Simulation summary

Crystal, Symmetry, Case, Method, Remark, Formation energy [eV/atom]
ClIO₄Pb₂Sb₂, "Amm2, No. 38", -, LDA, doubtful: it includes the strain energy of another functional's geometry, -1.31
LuScMn2Ru2Si4, C222, -, HSE06, doubtful: it includes the strain energy of another functional's geometry, -0.74
AgRuRh₂Co₂ intermetallic, "Pmm2, No. 25", superlattice with 1/1 periodicity, PBEsol, -, 0.26
HLi₂PPb, "Cmcm, No. 63", -, LDA, doubtful: it includes the strain energy of another functional's geometry, -0.27
MoIrCo₂ intermetallic, "Ama2, No. 40", -, r2SCAN, -, -0.07
Ti₂ZnCdMg₄ intermetallic, "P4/mmm, No. 123", superlattice with 1/1 periodicity, LDA, not the ground state; doubtful: it includes the strain energy of another functional's geometry, 0.03
barium strontium lead bromide BaSrPb₂Br₂, "R3̄m, No. 166", superlattice with 2/2 periodicity, PBEsol+D3, doubtful: it includes the strain energy of another functional's geometry, -1.53
ZrCu, Cmmm, -, PBEsol, -, -0.13
tungsten arsenide WAs, "Pnma, No. 62", -, PBEsol, -, -0.01
hafnium gallium carbide Hf₂GaC, "R3̄m, No. 166", -, r²SCAN+SOC, doubtful: it includes the strain energy of another functional's geometry, -0.85
BrCeCs₂I₅, "Cm, No. 8", -, LAK, doubtful: it includes the strain energy of another functional's geometry, -1.84
dysprosium hydride DyH₃, "P6₃/mmc, No. 194", -, PBEsol, -, -0.62